Computed values

Interstitial Pd in cristobalite-like GeSe2 (space group I-42d) (in the growth that favours it most, with chemical potentials relative to the elements of -0.64 eV for Pd) was studied in r2SCAN+rVV10 with HSE06 band edges (remark: a lower state may be missing; not checked against measurements), where its formation energy with Fermi level at valence band top (charge +2) equals 0.12 eV, its formation energy with Fermi level at valence band top (charge +1) equals 0.22 eV and its formation energy with Fermi level at valence band top (charge 0) equals 1.19 eV.